First-principles data

According to ωB97M-V/SMD//B3LYP-D4 with no outer waters, the uncharged aqueous species [Sb(NO<sub>3</sub>)(OH)<sub>2</sub>(H<sub>2</sub>O)<sub>2</sub>] (distorted square pyramidal, singlet, ligand bound by 1 O; ligand, in any protonation state: nitrate) has an IAO partial charge of Sb of 1.65 e, a Σq_IAO over the NO<sub>3</sub> ligand of -0.77 e, an average OH ligand charge (IAO) of -0.54 e, an average IAO charge per water ligand of 0.11 e and a q<sub>IAO</sub>(most positive H) of 0.439 e.